compound & theory & remark & Zr interstitial/interstitialcy migration energy, [001] direction [eV] \\
\hline
Zr diffusion along the Σ5(310)[001] STGB in fcc Cu & GGA-PBEsol & the same calculation in r2SCAN missed its lab check; may depend on the cell's width & 2.02 \\